DFT results

Task: estimate the PBEsol+D3 result for monoclinic CsBiSeS (Cm, monoclinic) (remark: doubtful: it includes the strain energy of another functional's geometry).
Answer: energy of mixing from CsBiSe2 and CsBiS2 in the R3m structure 5.800 meV/atom